With Boltzmann equation in PET-MAD, on a structure that the potential relaxed and DFT didn't, we obtain for trigonal KNaNb$_{2}$O$_{4}$ (space group P$\bar{3}$m1, trigonal) (temperature: 300) an average lattice thermal conductivity at 300 K from the Boltzmann transport equation with a machine-learned potential of 24.72 W m⁻¹ K⁻¹, a κ$_{L}$ along the highest-κ$_{L}$ direction (BTE, MLIP, 300 K) of 33.70 W m⁻¹ K⁻¹, a smallest eigenvalue of κ$_{lat}$ (ML potential, phonon BTE, T = 300 K) of 6.78 W m⁻¹ K⁻¹, an anisotropy factor κ$_{lat}$(max)/κ$_{lat}$(min) at T = 300 K from the BTE with MLIP force constants of 4.97, a directionally averaged lattice thermal conductivity κ$_{L}$ of the isotopically pure crystal at 300 K from the phonon BTE with an ML potential of 25.07 W m⁻¹ K⁻¹ and a mean relative phonon linewidth at 300 K (BTE, machine-learning potential) of 0.79 %.